* BeAl2SiN4 (space group I-42m), (110) surface: r2SCAN γ_surf 2.55 J m⁻²
* Ag2PtO3 (010) (space group Cm): r2SCAN γ_surf 1.30 J m⁻²
* Lu3InO6 (12-32) (space group R-3): r2SCAN γ_surf 1.56 J m⁻²
* CdZnGe2As4 (space group I-4), (101) surface: r2SCAN+rVV10 γ_surf 0.86 J m⁻²
* Nd3Au3As4 (321) (space group I-43d): r2SCAN (remark: may be polar) γ_surf 0.90 J m⁻²
* GdTaO3 (111) (space group P21): r2SCAN (remark: may be polar) γ_surf 1.56 J m⁻²
* FeCo2Ni (space group P4/mmm), (001) surface: r2SCAN γ_surf 2.57 J m⁻²
* Zn5Be3Te8 (110) (space group P-4): r2SCAN γ_surf 0.35 J m⁻²
* (BF3)(SeOF2)(CF4)2 (101) (space group P1): r2SCAN+D4 γ_surf 0.05 J m⁻²
* AlRe3O12 (aluminum perrhenate) (space group Ia-3), (310) face: r2SCAN (remark: perhaps lowered by a distortion) γ_surf 0.49 J m⁻²
* Ba4AgHgGeAs (space group P4/mmm), (102) surface: r2SCAN+rVV10 γ_surf 0.66 J m⁻²
* K2MnV2O7 (010) (space group C2/c): r2SCAN+rVV10 γ_surf 0.60 J m⁻²